- Ta4Mo2RuCo in #166, +1% biaxial strain in the (0001) plane: DFT-PBEsol strain perpendicular to the (0001) plane -0.888 %
- Li4AgF5 in #166, +3% biaxial strain in the (0001) plane: DFT-PBE strain perpendicular to the (0001) plane -1.471 %
- PbGa4Te7 in #164, -3% biaxial strain in the (0001) plane: PBE+D3(BJ) strain perpendicular to the (0001) plane 4.194 %
- HfSnS4 in P-3m1, +1.6% biaxial strain in the (0001) plane: PBE+D3(BJ) strain perpendicular to the (0001) plane -0.910 %
- Ga2AlNAs2 in #156, +1.5% biaxial strain in the (0001) plane: DFT-PBE strain perpendicular to the (0001) plane -0.748 %
- CdZn5S6 in #156, +1% biaxial strain in the (0001) plane: DFT-PBE strain perpendicular to the (0001) plane -0.602 %
- TiSnS4 in #156, +2% biaxial strain in the (0001) plane: PBE+D3(BJ) strain perpendicular to the (0001) plane -1.235 %
- Ti8Al4CN3 in P-3m1, -1% biaxial strain in the (0001) plane: DFT-r2SCAN strain perpendicular to the (0001) plane 0.597 %
- MnNbAs2 in #164, +1% biaxial strain in the (0001) plane: DFT-PBEsol strain perpendicular to the (0001) plane -1.080 %
- ZrSiC2 in #186, -3% biaxial strain in the (0001) plane: DFT-PBEsol strain perpendicular to the (0001) plane 1.564 %
- rhombohedral GeTe, +0.75% biaxial strain in the (0001) plane: DFT-PBE strain perpendicular to the (0001) plane -0.745 %
- ordered Sn0.5Si0.5C in #186, -2.4% biaxial strain in the (0001) plane: DFT-PBE strain perpendicular to the (0001) plane 0.679 %